Formula; Symmetry; System; Functional; Remark; Result
Th2Pd2In intermetallic; P4/mbm; -; HSE06; -; electronic DOS in a window of about ±0.4 eV centered on the Fermi energy 0.564 states/eV per atom
A15 Ta3Pt; -; -; PBEsol; -; "shear modulus (VRH average) 101.3 GPa; VRH Young's modulus 266.9 GPa; c11 461.1 GPa; c12 135.6 GPa; c44 72.99 GPa; Poisson's ratio (Hill) 0.318"
Cu2ZnZrSe4 (copper zinc zirconium selenide); I-42m; -; MN15; -; computed band gap 3.43 eV
InAl2Sb3 (indium aluminum antimonide); Cc; (010) facet, 13.3 Å thick film; r2SCAN; -; computed E_g (direct) 1.371 eV
Sr2AuGa4Ge3 (strontium gold gallium germanide); P-4m2; -; r2SCAN+SOC; -; electronic DOS in a window of about ±0.4 eV centered on the Fermi energy 0.286 states/eV per atom
Sr5Bi3 intermetallic; P63/mcm; La dopant on a Sr site (La_Sr) (14-fold site), 1 in every 20 substituted; r2SCAN; doubtful: a missing or small moment may come from starting with too little spin, or none; energy of substitution 0.36 eV
B1 NaH; -; -; CHGNet 0.3.0 (machine-learned potential); -; "polycrystalline longitudinal sound velocity 5.809 km s⁻¹; polycrystalline shear wave velocity 2.838 km s⁻¹; Debye temperature from elastic constants 393.3 K"
TeO2; C2/c; -; r2SCAN+rVV10; -; "unit-cell parameter a 7.238 Å; lattice parameter b 4.927 Å; lattice constant c 5.255 Å"
PtNi3 intermetallic; R-3m; (11-20) facet, 3.9 Å thick film; HSE06; -; "electronic DOS in a window of about ±0.2 eV centered on the Fermi energy 0.281 states/eV per atom; spin polarisation in the vicinity of the Fermi level -5.99 %; largest single-site spin moment (m_max) 1.264 Bohr magnetons"
Cs2MgSnTe4 (cesium magnesium tin telluride); I-42m; Ba dopant on a Cs site (Ba_Cs), 1 in every 8 substituted; LDA; doubtful: it includes the strain energy of another functional's geometry; energy of substitution -0.91 eV
PtAu4; I4/m; neutral Au-on-Pt antisite, 30-atom cell, Pt-rich; PBEsol; -; E_form -0.19 eV
CaYCu2Ga4; Amm2; (110) surface, 8.9 Å film; r2SCAN; -; "average distance from each atom to its closest neighbor 2.551 Å; separation of the film's two opposite outermost atomic planes 8.055 Å; smallest interatomic separation 2.405 Å"
Sr2Hg4In2BiSb; Cm; -; PBEsol; -; cell volume per atom 27.7 Å^3/atom
AuGaS2; R-3m; -; SevenNet-0 (machine-learned potential); -; frequency of the lowest Γ-point optical mode (negative values denote imaginary frequencies) 52.12 cm⁻¹
Ru2Co3 intermetallic; -; (001)-oriented slab, ~13 Å thick ({110} of the parent cubic lattice), outermost Ru replaced by Cu; PBEsol; -; computed band gap 0.00 eV
MgZrSn intermetallic; P4/nmm; -; PBEsol; -; formation energy from the elements -0.37 eV atom⁻¹
SrCaPtAu; -; (110) film, about 8 Å thick, with Cu for the outermost Au; r2SCAN; doubtful: the k-mesh, or the interpolation on it, may be too coarse; work function φ 2.74 eV
Ca2MgPd2 intermetallic; Immm; -; SCAN+rVV10; doubtful: it includes the strain energy of another functional's geometry; formation energy from the elements -0.71 eV atom⁻¹
GdSi (gadolinium silicide); Pnma; (010) facet, 5.8 Å thick film; PBEsol; -; work function φ 3.36 eV
NpSeO5; P21/m; -; rVV10+U; -; largest single-site spin moment (m_max) 0.814 Bohr magnetons
Bi2Se3 (bismuth selenide); P21/m; (100) facet, 14.4 Å thick film; HSE06; -; electron affinity (EA) 4.40 eV
MgZrO3 (magnesium zirconium oxide); I4/mcm; -; SevenNet-0+D3(BJ) (machine-learned potential); -; cell volume per atom 12.7 Å^3/atom
LiNbO3-type MgTiO3; R3c; (11-20) surface, 10.1 Å film; r2SCAN+D3(BJ); -; electron affinity (EA) 4.01 eV
Zr2WTi2C5 (zirconium tungsten titanium carbide); R3m; P dopant on a C site (P_C) (next to 3 Ti and 3 W), 1 in every 20 substituted; r2SCAN+D3(BJ); -; electronic DOS in a window of about ±0.4 eV centered on the Fermi energy 0.185 states/eV per atom
ordered LuPt5As0.5P0.5; I4/mmm; -; r2SCAN; -; cell volume per atom 16.4 Å^3/atom
beta-RbSiH3; -; (001) facet, 13.2 Å thick film; PBEsol; -; surface energy per unit area 0.21 J/m^2
NbVSb4 (niobium vanadium antimonide); Cm; Ta dopant on a Nb site (Ta_Nb), 1 in every 6 substituted; PBEsol; -; energy of substitution 0.39 eV
FeSi; Pm-3m; (110) surface, 13.5 Å film; r2SCAN; -; "average distance from each atom to its closest neighbor 2.328 Å; separation of the film's two opposite outermost atomic planes 11.69 Å; smallest interatomic separation 2.296 Å"
Ni3Fe intermetallic; P63/mmc; (0001) facet, 8.0 Å thick film; HSE06; -; computed band gap 0.00 eV
Ti5Se8 (titanium selenide); C2/m; -; optB88-vdW; -; electronic DOS in a window of about ±0.4 eV centered on the Fermi energy 0.717 states/eV per atom
SiBiTe3; P-31m; -; PET-OMat-S (machine-learned potential); doubtful: it includes the strain energy of another functional's geometry; formation energy from the elements -0.17 eV atom⁻¹
CoAuIn; P3m1; (11-20) surface, 6.7 Å film; PBEsol+DMFT; -; "largest long-lived d-shell local moment in the paramagnetic state 1.544 Bohr magnetons; largest instantaneous d-electron local moment 1.807 Bohr magnetons"